Relaxed structures from a DFT study of Mo on Si's site at the threading edge (a-type) dislocation in SiC (P63mc)

They can include metastable forms and reference structures, such as a clean host or a free molecule. Learned potentials proposed many of the starting structures, and made any amorphous part.

The defect in the perfect supercell (C240MoSi239, charge +2), relaxed in r2SCAN:
480
Lattice="15.3883 -15.992 0 15.3883 15.992 0 0 0 10.0766" pbc="T T T"
Si 13.834 -13.318 0.006
Si 16.927 -13.261 0.016
Si 12.304 -10.654 0.001
Si 15.383 -10.637 0.003
Si 18.472 -10.638 0.003
Si 7.695 -7.998 -0.001
Si 10.771 -7.993 0
Si 13.847 -7.986 0
Si 16.927 -7.984 0
Si 20.007 -7.986 0
Si 6.162 -5.339 0
Si 9.237 -5.332 -0.001
Si 12.312 -5.328 -0.001
Si 15.389 -5.325 -0.001
Si 18.466 -5.325 -0.001
Si 21.543 -5.328 -0.001
Si 24.617 -5.332 -0.001
Si 4.634 -2.683 0.003
Si 7.705 -2.671 0
Si 10.777 -2.666 -0.001
Si 13.852 -2.664 -0.001
Si 16.927 -2.663 -0.001
Si 20.003 -2.664 -0.001
Si 23.077 -2.666 -0.001
Si 26.149 -2.671 0
Si 3.135 -0.034 0.016
Si 6.179 -0.007 0.003
Si 9.244 -0.002 0
Si 12.316 0 -0.001
Si 15.39 0 -0.001
Si 18.465 0 -0.001
Si 21.539 0 -0.001
Si 24.61 -0.002 0
Si 27.675 -0.007 0.003
Si 30.719 -0.034 0.017
Si 4.632 2.674 0.006
Si 7.705 2.667 0.001
Si 10.777 2.665 0
Si 13.852 2.664 -0.001
Si 16.927 2.664 -0.001
Si 20.003 2.664 -0.001
Si 23.077 2.665 -0.001
Si 26.15 2.667 0.001
Si 6.162 5.338 0.001
Si 9.237 5.332 0
Si 12.312 5.329 -0.001
Si 15.389 5.328 -0.001
Si 18.466 5.328 -0.001
Si 21.542 5.329 -0.001
Si 24.617 5.332 0
Si 7.696 7.999 0
Si 10.771 7.994 -0.001
Si 13.848 7.991 0
Si 16.927 7.99 0
Si 20.006 7.991 0
Si 12.304 10.653 0
Si 15.386 10.65 0.001
Si 18.469 10.65 0.001
Si 13.832 13.309 0.003
Si 16.927 13.308 0.006
C 13.845 -13.325 1.888
C 16.927 -13.324 1.889
C 12.309 -10.66 1.888
C 15.386 -10.657 1.888
C 18.468 -10.657 1.888
C 7.694 -7.997 1.888
C 10.771 -7.996 1.888
C 13.848 -7.994 1.888
C 16.927 -7.994 1.888
C 20.006 -7.994 1.888
C 6.157 -5.333 1.888
C 9.234 -5.331 1.888
C 12.311 -5.33 1.888
C 15.388 -5.329 1.888
C 18.466 -5.329 1.888
C 21.544 -5.33 1.888
C 24.621 -5.332 1.888
C 4.619 -2.67 1.888
C 7.697 -2.667 1.888
C 10.773 -2.666 1.888
C 13.85 -2.665 1.888
C 16.927 -2.665 1.888
C 20.004 -2.665 1.888
C 23.081 -2.666 1.888
C 26.158 -2.667 1.888
C 3.081 -0.002 1.888
C 6.16 0 1.888
C 9.236 0 1.888
C 12.312 0 1.888
C 15.389 0 1.887
C 18.466 0 1.887
C 21.542 0 1.888
C 24.619 0 1.888
C 27.694 0 1.888
C 4.621 2.667 1.888
C 7.697 2.666 1.888
C 10.773 2.665 1.888
C 13.85 2.665 1.888
C 16.927 2.665 1.887
C 20.004 2.665 1.888
C 23.081 2.665 1.888
C 26.158 2.666 1.888
C 6.157 5.332 1.888
C 9.234 5.33 1.888
C 12.311 5.33 1.888
C 15.389 5.33 1.888
C 18.466 5.33 1.888
C 21.543 5.33 1.888
C 24.62 5.331 1.888
C 7.695 7.996 1.888
C 10.772 7.995 1.888
C 13.849 7.994 1.888
C 16.927 7.994 1.888
C 20.005 7.994 1.888
C 12.31 10.659 1.888
C 15.388 10.658 1.888
C 18.466 10.658 1.888
C 13.847 13.322 1.888
C 16.927 13.321 1.888
C 15.385 15.99 1.889
Si 15.377 -14.209 2.505
Si 13.842 -11.541 2.518
Si 16.927 -11.528 2.511
Si 9.232 -8.884 2.519
Si 12.308 -8.879 2.519
Si 15.386 -8.872 2.519
Si 18.468 -8.872 2.519
Si 21.546 -8.879 2.519
Si 7.698 -6.223 2.519
Si 10.774 -6.218 2.519
Si 13.85 -6.213 2.519
Si 16.927 -6.212 2.519
Si 20.005 -6.214 2.519
Si 23.081 -6.218 2.519
Si 6.165 -3.562 2.519
Si 9.239 -3.556 2.519
Si 12.314 -3.553 2.519
Si 15.389 -3.551 2.519
Si 18.465 -3.551 2.519
Si 21.541 -3.553 2.519
Si 24.615 -3.556 2.519
Si 1.539 -0.902 2.505
Si 4.636 -0.9 2.511
Si 7.707 -0.893 2.519
Si 10.778 -0.89 2.519
Si 13.852 -0.888 2.519
Si 16.927 -0.887 2.519
Si 20.002 -0.888 2.519
Si 23.076 -0.89 2.519
Si 26.148 -0.893 2.519
Si 29.219 -0.9 2.511
Si 3.089 1.783 2.505
Si 6.167 1.778 2.518
Si 9.241 1.776 2.519
Si 12.315 1.776 2.519
Si 15.39 1.776 2.519
Si 18.465 1.776 2.519
Si 21.54 1.776 2.519
Si 24.614 1.777 2.519
Si 27.687 1.778 2.518
Si 7.7 4.445 2.519
Si 10.775 4.442 2.519
Si 13.851 4.44 2.519
Si 16.927 4.44 2.519
Si 20.003 4.44 2.519
Si 23.079 4.442 2.519
Si 26.154 4.445 2.519
Si 4.624 4.451 2.518
Si 9.234 7.108 2.519
Si 12.31 7.105 2.519
Si 15.388 7.103 2.519
Si 18.466 7.103 2.519
Si 21.544 7.105 2.519
Si 10.768 9.769 2.519
Si 13.846 9.766 2.519
Si 16.927 9.765 2.519
Si 20.008 9.766 2.519
Si 12.301 12.43 2.519
Si 15.384 12.427 2.518
Si 18.471 12.427 2.518
C 15.385 -14.214 4.405
C 13.848 -11.549 4.413
C 16.927 -11.54 4.409
C 9.233 -8.885 4.413
C 12.311 -8.883 4.413
C 15.388 -8.882 4.413
C 18.466 -8.882 4.413
C 21.544 -8.884 4.413
C 7.696 -6.22 4.413
C 10.773 -6.219 4.413
C 13.85 -6.218 4.413
C 16.927 -6.218 4.413
C 20.005 -6.218 4.413
C 23.082 -6.219 4.413
C 6.158 -3.556 4.413
C 9.235 -3.555 4.413
C 12.312 -3.554 4.413
C 15.389 -3.553 4.413
C 18.466 -3.553 4.413
C 21.543 -3.554 4.413
C 24.62 -3.555 4.413
C 1.539 -0.893 4.405
C 4.625 -0.894 4.409
C 7.697 -0.89 4.413
C 10.774 -0.889 4.413
C 13.85 -0.888 4.413
C 16.927 -0.888 4.413
C 20.004 -0.889 4.413
C 23.081 -0.889 4.413
C 26.157 -0.89 4.413
C 29.229 -0.894 4.409
C 3.081 1.778 4.405
C 6.157 1.777 4.413
C 9.235 1.776 4.413
C 12.312 1.776 4.413
C 15.389 1.777 4.413
C 18.466 1.777 4.413
C 21.543 1.776 4.413
C 24.62 1.776 4.413
C 27.697 1.777 4.413
C 4.618 4.443 4.413
C 7.695 4.442 4.413
C 10.772 4.442 4.413
C 13.85 4.442 4.413
C 16.927 4.442 4.413
C 20.005 4.442 4.413
C 23.082 4.442 4.413
C 26.159 4.442 4.413
C 9.233 7.107 4.413
C 12.31 7.107 4.413
C 15.388 7.106 4.413
C 18.466 7.106 4.413
C 21.544 7.107 4.413
C 10.771 9.772 4.413
C 13.848 9.771 4.413
C 16.927 9.771 4.413
C 20.006 9.771 4.413
C 12.308 12.436 4.413
C 15.387 12.436 4.413
C 18.467 12.436 4.413
Si 13.835 -13.319 5.03
Si 16.927 -13.315 4.974
Si 12.302 -10.655 5.036
Si 15.38 -10.649 5.032
Si 18.475 -10.649 5.032
Si 7.693 -7.998 5.037
Si 10.769 -7.994 5.037
Si 13.846 -7.989 5.036
Si 16.927 -7.988 5.037
Si 20.009 -7.989 5.036
Si 6.159 -5.338 5.036
Si 9.235 -5.332 5.037
Si 12.311 -5.328 5.037
Si 15.388 -5.326 5.037
Si 18.466 -5.327 5.037
Si 21.544 -5.328 5.037
Si 24.62 -5.332 5.037
Si 4.623 -2.68 5.032
Si 7.701 -2.669 5.037
Si 10.776 -2.666 5.037
Si 13.851 -2.664 5.037
Si 16.927 -2.663 5.037
Si 20.003 -2.664 5.037
Si 23.079 -2.666 5.037
Si 26.154 -2.669 5.037
Si 3.088 -0.006 4.974
Si 6.171 0.001 5.032
Si 9.242 0 5.036
Si 12.315 0 5.037
Si 15.39 0 5.037
Si 18.465 0 5.037
Si 21.54 0 5.037
Si 24.613 0 5.036
Si 27.683 0.001 5.032
Si 30.766 -0.007 4.974
Si 4.631 2.673 5.03
Si 7.705 2.669 5.036
Si 10.778 2.666 5.037
Si 13.852 2.664 5.037
Si 16.927 2.664 5.037
Si 20.002 2.665 5.037
Si 23.077 2.666 5.037
Si 26.15 2.669 5.036
Si 6.164 5.337 5.036
Si 9.238 5.332 5.037
Si 12.313 5.329 5.037
Si 15.389 5.327 5.037
Si 18.465 5.327 5.037
Si 21.541 5.329 5.037
Si 24.616 5.332 5.037
Si 7.697 7.998 5.037
Si 10.773 7.994 5.037
Si 13.849 7.99 5.037
Si 16.927 7.989 5.037
Si 20.005 7.99 5.037
Si 15.387 10.65 5.036
Si 18.468 10.65 5.036
Si 12.308 10.654 5.036
Si 13.843 13.312 5.032
Si 16.927 13.309 5.03
C 13.843 -13.323 6.925
C 16.927 -13.259 6.902
C 12.308 -10.658 6.926
C 15.386 -10.649 6.923
C 18.469 -10.649 6.923
C 7.695 -7.997 6.926
C 10.771 -7.995 6.926
C 13.849 -7.992 6.925
C 16.927 -7.993 6.926
C 20.006 -7.992 6.925
C 6.159 -5.334 6.925
C 9.234 -5.331 6.926
C 12.311 -5.329 6.926
C 15.389 -5.329 6.926
C 18.466 -5.329 6.926
C 21.543 -5.33 6.926
C 24.62 -5.331 6.926
C 4.626 -2.675 6.923
C 7.697 -2.667 6.926
C 10.774 -2.666 6.926
C 13.85 -2.665 6.926
C 16.927 -2.665 6.926
C 20.004 -2.665 6.926
C 23.081 -2.666 6.926
C 26.157 -2.667 6.926
C 3.136 -0.035 6.902
C 6.167 -0.004 6.923
C 9.238 -0.002 6.925
C 12.313 -0.001 6.926
C 15.389 0 6.926
C 18.466 0 6.926
C 21.542 -0.001 6.926
C 24.617 -0.002 6.925
C 27.687 -0.004 6.923
C 30.719 -0.034 6.903
C 4.623 2.669 6.925
C 7.699 2.665 6.926
C 10.774 2.665 6.926
C 13.85 2.665 6.926
C 16.927 2.665 6.926
C 20.004 2.665 6.926
C 23.081 2.665 6.926
C 26.156 2.665 6.926
C 6.158 5.334 6.926
C 9.234 5.331 6.926
C 12.311 5.33 6.926
C 15.389 5.329 6.926
C 18.466 5.329 6.926
C 21.543 5.33 6.926
C 24.62 5.331 6.926
C 7.695 7.997 6.926
C 10.771 7.995 6.926
C 13.849 7.994 6.926
C 16.927 7.994 6.926
C 20.006 7.994 6.926
C 12.307 10.658 6.925
C 15.387 10.657 6.926
C 18.468 10.657 6.926
C 13.841 13.318 6.923
C 16.927 13.318 6.925
Si 12.289 -12.426 7.559
Si 15.34 -12.396 7.57
Si 18.514 -12.396 7.57
Si 10.764 -9.768 7.558
Si 13.836 -9.758 7.559
Si 16.927 -9.757 7.56
Si 20.018 -9.758 7.559
Si 9.232 -7.107 7.558
Si 12.307 -7.102 7.558
Si 15.387 -7.1 7.558
Si 18.467 -7.1 7.558
Si 21.547 -7.102 7.558
Si 4.623 -4.462 7.559
Si 7.699 -4.447 7.558
Si 10.774 -4.442 7.557
Si 13.85 -4.439 7.557
Si 16.927 -4.438 7.557
Si 20.005 -4.439 7.557
Si 23.081 -4.442 7.558
Si 26.155 -4.447 7.558
Si 3.091 -1.84 7.57
Si 6.169 -1.785 7.56
Si 9.24 -1.779 7.558
Si 12.314 -1.776 7.557
Si 15.389 -1.776 7.557
Si 18.465 -1.776 7.557
Si 21.54 -1.776 7.557
Si 24.614 -1.779 7.558
Si 27.685 -1.785 7.56
Mo 1.539 0.889 7.555
Si 4.678 0.908 7.57
Si 7.715 0.892 7.559
Si 10.78 0.889 7.558
Si 13.853 0.888 7.557
Si 16.927 0.888 7.557
Si 20.002 0.888 7.557
Si 23.074 0.889 7.558
Si 26.14 0.892 7.559
Si 29.177 0.909 7.57
Si 6.177 3.566 7.559
Si 9.243 3.557 7.558
Si 12.315 3.553 7.557
Si 15.39 3.552 7.557
Si 18.465 3.552 7.557
Si 21.539 3.553 7.557
Si 24.611 3.557 7.558
Si 7.702 6.224 7.558
Si 10.776 6.218 7.558
Si 13.851 6.215 7.557
Si 16.927 6.214 7.557
Si 20.004 6.215 7.557
Si 23.079 6.218 7.557
Si 9.234 8.884 7.558
Si 12.31 8.878 7.558
Si 15.388 8.873 7.558
Si 18.467 8.873 7.558
Si 21.545 8.878 7.558
Si 13.843 11.53 7.559
Si 16.927 11.524 7.558
Si 15.376 14.152 7.57
C 12.307 -12.437 9.451
C 15.382 -12.431 9.454
C 18.472 -12.431 9.454
C 10.77 -9.772 9.452
C 13.846 -9.769 9.451
C 16.927 -9.77 9.453
C 20.009 -9.769 9.451
C 9.233 -7.108 9.452
C 12.309 -7.106 9.452
C 15.388 -7.106 9.452
C 18.467 -7.106 9.452
C 21.545 -7.106 9.452
C 4.618 -4.448 9.451
C 7.695 -4.444 9.452
C 10.772 -4.442 9.452
C 13.849 -4.442 9.452
C 16.927 -4.441 9.452
C 20.005 -4.442 9.452
C 23.082 -4.442 9.452
C 26.159 -4.444 9.452
C 3.081 -1.787 9.454
C 6.158 -1.779 9.453
C 9.235 -1.777 9.452
C 12.312 -1.777 9.452
C 15.389 -1.777 9.451
C 18.466 -1.777 9.451
C 21.543 -1.777 9.452
C 24.62 -1.777 9.452
C 27.696 -1.779 9.453
C 1.538 0.888 9.497
C 4.626 0.889 9.454
C 7.7 0.889 9.451
C 10.774 0.889 9.451
C 13.851 0.888 9.451
C 16.927 0.888 9.451
C 20.004 0.888 9.451
C 23.08 0.889 9.451
C 26.154 0.889 9.451
C 29.228 0.889 9.454
C 6.159 3.555 9.451
C 9.235 3.554 9.452
C 12.312 3.553 9.452
C 15.389 3.553 9.451
C 18.466 3.553 9.451
C 21.543 3.553 9.451
C 24.619 3.554 9.452
C 7.696 6.22 9.452
C 10.773 6.218 9.452
C 13.85 6.218 9.452
C 16.927 6.217 9.452
C 20.005 6.218 9.452
C 23.082 6.218 9.452
C 9.234 8.884 9.452
C 12.31 8.882 9.452
C 15.388 8.882 9.452
C 18.466 8.882 9.452
C 21.544 8.882 9.452
C 13.848 11.544 9.451
C 16.927 11.545 9.451
C 15.385 14.206 9.454

The defect in the perfect supercell (C240MoSi239, charge -2), relaxed in r2SCAN:
480
Lattice="15.3883 -15.992 0 15.3883 15.992 0 0 0 10.0766" pbc="T T T"
Si 13.816 -13.302 0.012
Si 16.96 -13.302 0.012
Si 3.116 0.016 0.012
Si 27.661 0.016 0.012
Si 13.846 13.285 0.012
Si 16.932 13.285 0.012
C 0 0 1.845
C 13.845 -13.315 1.896
C 16.932 -13.316 1.896
C 12.308 -10.652 1.888
C 15.388 -10.655 1.886
C 18.468 -10.652 1.888
C 7.696 -7.996 1.888
C 10.771 -7.991 1.888
C 13.85 -7.991 1.887
C 16.927 -7.992 1.887
C 20.006 -7.991 1.888
C 6.159 -5.333 1.887
C 9.235 -5.329 1.888
C 12.312 -5.328 1.888
C 15.388 -5.328 1.887
C 18.465 -5.328 1.888
C 21.542 -5.329 1.888
C 24.618 -5.333 1.887
C 4.622 -2.669 1.886
C 7.698 -2.666 1.887
C 10.774 -2.665 1.887
C 13.85 -2.664 1.887
C 16.927 -2.664 1.887
C 20.003 -2.665 1.888
C 23.079 -2.666 1.887
C 26.155 -2.669 1.886
C 3.09 -0.002 1.896
C 6.164 -0.002 1.888
C 9.238 -0.001 1.888
C 12.313 0 1.888
C 15.388 0 1.887
C 18.464 0 1.888
C 21.539 -0.001 1.888
C 24.612 -0.002 1.888
C 27.687 -0.002 1.896
C 4.619 2.667 1.885
C 7.696 2.664 1.887
C 10.773 2.664 1.887
C 13.85 2.665 1.887
C 16.927 2.665 1.887
C 20.004 2.664 1.887
C 23.081 2.664 1.887
C 26.158 2.667 1.885
C 6.156 5.332 1.887
C 9.232 5.329 1.888
C 12.31 5.329 1.887
C 15.388 5.329 1.887
C 18.467 5.329 1.887
C 21.545 5.329 1.888
C 24.621 5.332 1.887
C 7.693 7.996 1.888
C 10.768 7.991 1.888
C 13.848 7.993 1.887
C 16.929 7.993 1.887
C 20.009 7.991 1.888
C 12.304 10.653 1.888
C 15.388 10.657 1.885
C 18.473 10.653 1.888
C 13.842 13.316 1.896
C 16.935 13.316 1.896
Si 15.388 -14.253 2.484
Si 13.851 -11.551 2.52
Si 16.925 -11.551 2.52
Si 9.235 -8.885 2.518
Si 12.311 -8.884 2.52
Si 15.388 -8.887 2.519
Si 18.466 -8.884 2.52
Si 21.542 -8.885 2.518
Si 7.694 -6.219 2.518
Si 10.772 -6.218 2.519
Si 13.85 -6.22 2.518
Si 16.927 -6.22 2.518
Si 20.005 -6.218 2.519
Si 23.083 -6.219 2.518
Si 6.153 -3.553 2.519
Si 9.232 -3.553 2.519
Si 12.311 -3.554 2.518
Si 15.388 -3.554 2.518
Si 18.466 -3.554 2.518
Si 21.545 -3.553 2.519
Si 24.623 -3.553 2.519
Si 1.506 -0.87 2.485
Si 4.615 -0.89 2.52
Si 7.694 -0.889 2.52
Si 10.772 -0.888 2.519
Si 13.85 -0.888 2.518
Si 16.927 -0.888 2.518
Si 20.005 -0.888 2.519
Si 23.082 -0.889 2.52
Si 26.162 -0.89 2.52
Si 29.271 -0.87 2.485
Si 3.072 1.773 2.516
Si 6.151 1.775 2.517
Si 9.231 1.776 2.518
Si 12.31 1.777 2.518
Si 15.388 1.778 2.518
Si 18.467 1.777 2.518
Si 21.546 1.776 2.518
Si 24.626 1.775 2.518
Si 27.705 1.773 2.516
Si 4.612 4.44 2.517
Si 7.691 4.44 2.518
Si 10.77 4.442 2.518
Si 13.849 4.443 2.518
Si 16.928 4.443 2.518
Si 20.007 4.442 2.518
Si 23.086 4.44 2.518
Si 26.164 4.44 2.517
Si 9.231 7.106 2.519
Si 12.31 7.108 2.518
Si 15.388 7.11 2.518
Si 18.467 7.108 2.518
Si 21.546 7.106 2.519
Si 10.771 9.772 2.52
Si 13.85 9.776 2.517
Si 16.927 9.776 2.517
Si 20.006 9.772 2.52
Si 12.311 12.439 2.52
Si 15.388 12.444 2.516
Si 18.466 12.439 2.52
C 15.388 -14.215 4.41
C 13.85 -11.54 4.41
C 16.927 -11.54 4.41
C 9.235 -8.884 4.413
C 12.31 -8.879 4.413
C 15.388 -8.879 4.413
C 18.466 -8.879 4.413
C 21.542 -8.884 4.413
C 7.697 -6.22 4.413
C 10.773 -6.217 4.413
C 13.85 -6.216 4.413
C 16.927 -6.216 4.413
C 20.004 -6.217 4.413
C 23.08 -6.221 4.413
C 6.16 -3.556 4.413
C 9.236 -3.553 4.413
C 12.312 -3.552 4.413
C 15.388 -3.552 4.413
C 18.465 -3.552 4.413
C 21.541 -3.554 4.413
C 24.616 -3.557 4.413
C 1.539 -0.89 4.409
C 4.625 -0.894 4.41
C 7.7 -0.89 4.413
C 10.775 -0.888 4.413
C 13.851 -0.888 4.413
C 16.926 -0.888 4.413
C 20.002 -0.888 4.413
C 23.077 -0.89 4.413
C 26.151 -0.894 4.41
C 29.237 -0.89 4.41
C 3.078 1.777 4.41
C 6.155 1.775 4.413
C 9.234 1.776 4.413
C 12.311 1.777 4.413
C 15.388 1.777 4.413
C 18.466 1.777 4.413
C 21.543 1.776 4.413
C 24.622 1.775 4.413
C 27.699 1.777 4.41
C 4.615 4.442 4.413
C 7.693 4.441 4.413
C 10.771 4.441 4.413
C 13.849 4.442 4.413
C 16.927 4.442 4.413
C 20.006 4.441 4.413
C 23.084 4.441 4.413
C 26.162 4.442 4.413
C 9.23 7.105 4.413
C 12.309 7.106 4.413
C 15.388 7.107 4.413
C 18.467 7.106 4.413
C 21.547 7.105 4.413
C 10.767 9.768 4.413
C 13.848 9.772 4.413
C 16.928 9.772 4.413
C 20.01 9.768 4.413
C 12.302 12.432 4.41
C 15.388 12.436 4.41
C 18.475 12.432 4.41
Si 13.858 -13.327 5.03
Si 16.919 -13.327 5.03
Si 12.316 -10.661 5.038
Si 15.388 -10.662 5.041
Si 18.461 -10.662 5.038
Si 7.697 -7.997 5.037
Si 10.774 -7.995 5.037
Si 13.851 -7.996 5.038
Si 16.926 -7.996 5.038
Si 20.003 -7.996 5.037
Si 6.157 -5.33 5.038
Si 9.234 -5.33 5.037
Si 12.311 -5.33 5.037
Si 15.388 -5.331 5.037
Si 18.465 -5.33 5.037
Si 21.543 -5.33 5.037
Si 24.62 -5.33 5.038
Si 4.616 -2.666 5.041
Si 7.694 -2.666 5.038
Si 10.772 -2.665 5.037
Si 13.85 -2.665 5.037
Si 16.927 -2.665 5.037
Si 20.005 -2.665 5.037
Si 23.083 -2.666 5.038
Si 26.161 -2.666 5.041
Si 3.074 -0.007 5.03
Si 6.152 -0.004 5.037
Si 9.232 -0.001 5.037
Si 12.311 0 5.037
Si 15.388 0.001 5.037
Si 18.466 0 5.037
Si 21.544 -0.001 5.037
Si 24.624 -0.004 5.038
Si 27.703 -0.008 5.03
Si 4.607 2.66 5.04
Si 7.689 2.662 5.037
Si 10.769 2.665 5.037
Si 13.849 2.666 5.037
Si 16.928 2.666 5.037
Si 20.007 2.665 5.037
Si 23.088 2.662 5.037
Si 26.17 2.66 5.04
Si 6.15 5.328 5.037
Si 9.229 5.329 5.037
Si 12.309 5.332 5.037
Si 15.388 5.333 5.037
Si 18.468 5.332 5.037
Si 21.548 5.329 5.037
Si 24.627 5.328 5.037
Si 7.691 7.995 5.037
Si 10.769 7.996 5.037
Si 13.849 8 5.037
Si 16.928 8 5.037
Si 20.008 7.996 5.037
Si 12.308 10.664 5.037
Si 15.388 10.67 5.039
Si 18.469 10.664 5.037
Si 13.845 13.332 5.03
Si 16.931 13.332 5.03
Si 0 0 5.068
C 13.847 -13.307 6.905
C 16.93 -13.307 6.905
C 12.308 -10.653 6.924
C 15.389 -10.658 6.928
C 18.469 -10.653 6.924
C 7.696 -7.997 6.926
C 10.771 -7.991 6.925
C 13.849 -7.991 6.926
C 16.927 -7.991 6.926
C 20.006 -7.991 6.925
C 6.159 -5.333 6.926
C 9.234 -5.329 6.926
C 12.311 -5.328 6.926
C 15.388 -5.328 6.926
C 18.466 -5.328 6.926
C 21.543 -5.329 6.925
C 24.618 -5.333 6.926
C 4.619 -2.667 6.928
C 7.698 -2.666 6.926
C 10.774 -2.665 6.926
C 13.85 -2.664 6.926
C 16.927 -2.664 6.926
C 20.003 -2.665 6.926
C 23.079 -2.666 6.926
C 26.158 -2.667 6.928
C 3.096 -0.008 6.905
C 6.164 -0.002 6.924
C 9.238 -0.001 6.925
C 12.313 0 6.925
C 15.388 0 6.925
C 18.464 0 6.925
C 21.538 -0.001 6.925
C 24.613 -0.002 6.924
C 27.68 -0.008 6.905
C 4.618 2.666 6.928
C 7.695 2.664 6.926
C 10.773 2.664 6.926
C 13.85 2.665 6.926
C 16.927 2.665 6.926
C 20.004 2.665 6.926
C 23.081 2.664 6.926
C 26.159 2.666 6.929
C 6.155 5.331 6.926
C 9.232 5.328 6.925
C 12.31 5.329 6.926
C 15.388 5.329 6.925
C 18.467 5.329 6.926
C 21.545 5.328 6.925
C 24.622 5.331 6.926
C 7.693 7.995 6.926
C 10.769 7.991 6.925
C 13.849 7.993 6.926
C 16.928 7.993 6.926
C 20.008 7.991 6.925
C 12.305 10.653 6.924
C 15.389 10.658 6.928
C 18.472 10.653 6.924
C 13.834 13.313 6.905
C 16.943 13.313 6.905
C 0 -0.001 6.969
Si 15.388 -12.456 7.558
Si 12.317 -12.436 7.559
Si 18.46 -12.436 7.559
Si 10.774 -9.771 7.556
Si 13.851 -9.776 7.555
Si 16.926 -9.776 7.555
Si 20.003 -9.771 7.557
Si 9.233 -7.106 7.556
Si 12.311 -7.107 7.557
Si 15.388 -7.108 7.556
Si 18.465 -7.107 7.557
Si 21.544 -7.106 7.556
Si 4.615 -4.44 7.555
Si 7.694 -4.441 7.556
Si 10.772 -4.442 7.556
Si 13.85 -4.442 7.556
Si 16.927 -4.442 7.556
Si 20.005 -4.442 7.556
Si 23.083 -4.441 7.556
Si 26.162 -4.44 7.555
Si 3.062 -1.769 7.558
Si 6.152 -1.777 7.555
Si 9.232 -1.777 7.557
Si 12.311 -1.777 7.556
Si 15.388 -1.777 7.556
Si 18.466 -1.777 7.556
Si 21.545 -1.777 7.557
Si 24.625 -1.777 7.555
Si 27.715 -1.769 7.558
Si 1.573 0.908 7.572
Si 4.615 0.882 7.559
Si 7.694 0.886 7.556
Si 10.773 0.888 7.556
Si 13.85 0.889 7.556
Si 16.927 0.889 7.556
Si 20.004 0.888 7.556
Si 23.083 0.886 7.556
Si 26.162 0.882 7.559
Si 29.204 0.908 7.572
Si 6.15 3.551 7.558
Si 9.23 3.552 7.556
Si 12.31 3.554 7.556
Si 15.388 3.555 7.556
Si 18.467 3.554 7.556
Si 21.547 3.552 7.556
Si 24.627 3.551 7.558
Si 7.692 6.218 7.556
Si 10.769 6.217 7.556
Si 13.849 6.22 7.556
Si 16.928 6.22 7.556
Si 20.008 6.217 7.556
Si 23.085 6.218 7.556
Si 9.232 8.884 7.557
Si 12.308 8.884 7.556
Si 15.388 8.888 7.558
Si 18.469 8.884 7.556
Si 21.545 8.884 7.557
Si 13.845 11.553 7.559
Si 16.932 11.553 7.559
Si 15.388 14.175 7.572
C 1.774 1.024 9.381
C 29.002 1.024 9.381
C 15.389 13.944 9.381
C 12.284 -12.392 9.451
C 15.388 -12.439 9.454
C 18.493 -12.392 9.451
C 10.761 -9.755 9.451
C 13.848 -9.765 9.451
C 16.929 -9.765 9.451
C 20.015 -9.755 9.451
C 9.23 -7.101 9.451
C 12.31 -7.103 9.452
C 15.388 -7.102 9.451
C 18.467 -7.103 9.452
C 21.547 -7.101 9.451
C 4.621 -4.447 9.451
C 7.696 -4.442 9.451
C 10.773 -4.441 9.451
C 13.85 -4.44 9.451
C 16.927 -4.44 9.451
C 20.004 -4.441 9.451
C 23.081 -4.442 9.451
C 26.156 -4.447 9.451
C 3.076 -1.777 9.454
C 6.162 -1.779 9.451
C 9.237 -1.777 9.452
C 12.313 -1.776 9.451
C 15.388 -1.776 9.451
C 18.464 -1.776 9.451
C 21.54 -1.777 9.452
C 24.615 -1.779 9.451
C 27.701 -1.777 9.454
C 4.67 0.889 9.451
C 7.715 0.888 9.451
C 10.78 0.888 9.451
C 13.852 0.888 9.451
C 16.925 0.888 9.451
C 19.997 0.888 9.451
C 23.062 0.888 9.451
C 26.107 0.888 9.451
C 6.165 3.559 9.451
C 9.237 3.552 9.451
C 12.312 3.552 9.451
C 15.388 3.552 9.451
C 18.465 3.552 9.451
C 21.54 3.552 9.451
C 24.612 3.559 9.451
C 7.697 6.221 9.451
C 10.77 6.212 9.451
C 13.849 6.213 9.451
C 16.928 6.213 9.451
C 20.007 6.212 9.451
C 23.08 6.221 9.451
C 9.232 8.882 9.451
C 12.301 8.865 9.451
C 15.388 8.872 9.451
C 18.476 8.865 9.451
C 21.545 8.882 9.451
C 13.823 11.503 9.451
C 16.954 11.503 9.45
Mo -0.001 0.002 9.632
Si 15.388 -10.668 10.073
Si 12.3 -10.644 10.075
Si 18.477 -10.644 10.075
Si 7.694 -7.995 10.075
Si 10.768 -7.989 10.075
Si 13.85 -7.996 10.075
Si 16.927 -7.996 10.075
Si 20.009 -7.989 10.075
Si 6.154 -5.33 10.074
Si 9.231 -5.328 10.075
Si 12.31 -5.33 10.075
Si 15.388 -5.331 10.075
Si 18.466 -5.33 10.075
Si 21.546 -5.328 10.075
Si 24.622 -5.33 10.074
Si 4.61 -2.662 10.073
Si 7.692 -2.665 10.075
Si 10.772 -2.665 10.075
Si 13.85 -2.665 10.075
Si 16.927 -2.665 10.075
Si 20.005 -2.665 10.075
Si 23.085 -2.665 10.075
Si 26.167 -2.662 10.073
Si 6.175 0.001 10.075
Si 9.24 0 10.075
Si 12.313 0 10.075
Si 15.388 0 10.075
Si 18.464 0 10.075
Si 21.537 0 10.075
Si 24.602 0.001 10.075
Si 4.618 2.666 10.071
Si 7.696 2.664 10.074
Si 10.773 2.665 10.075
Si 13.85 2.665 10.075
Si 16.927 2.665 10.075
Si 20.004 2.665 10.075
Si 23.081 2.664 10.074
Si 26.159 2.666 10.071
Si 6.156 5.332 10.074
Si 9.232 5.328 10.075
Si 12.31 5.329 10.075
Si 15.388 5.33 10.075
Si 18.467 5.329 10.075
Si 21.545 5.328 10.075
Si 24.621 5.332 10.074
Si 7.695 7.997 10.075
Si 10.768 7.989 10.075
Si 13.848 7.993 10.074
Si 16.928 7.993 10.074
Si 20.009 7.989 10.075
Si 12.302 10.643 10.075
Si 18.475 10.643 10.075
Si 15.388 10.658 10.07
